First-principles data

## AlN, Ge(Al)–Ti(Al) pair, charge +1, spin 1/2, about Cs symmetry, nucleus: N with 3 Al at 1.87 to 1.90 Å and 1 Ti at 1.95 Å, 1.95 Å from the atom with the most spin, mean of 2 alike
r²SCAN on HSE06 geometries results
remark: in a test radical the isotropic part was over 25% off the all-electron value
isotropic hyperfine parameter A_iso of ¹⁴N: -2.67 MHz
axial part b of the ¹⁴N hyperfine interaction (A∥ = a_iso + 2b): 0.48 MHz